DFT results

GaAlMn6 [P4/mmm, tetragonal] | GGA-PBEsol (remark: doubtful: the cell and its end members may not have kept one structure) | mixing energy relative to Mn3Ga and Mn3Al in the Pm-3m structure: -19.79 meV per atom